DFT results

Calculations on SrLaAu4Sn4 [P4mm] ((1+1) SL) with rev-vdW-DF2 yield an average DOS within approximately ±0.4 eV of the Fermi level of 0.403 states/eV per atom. With PET-OMat-S (machine-learned potential), we obtain for Mg2Zn2S2SeTe [Pm] (2 + 2 superlattice) a cell volume per atom of 24.9 Å³ per atom. With rSCAN, we obtain for Li3AgH4Se2S2 [P2] ((2+2) SL) (remark: doubtful) a hole eff. mass (directional harmonic avg.) of 0.916 m_0. With HSE06, we obtain for CaAsH [R3m] an effective mass of electrons of 0.34 m_0.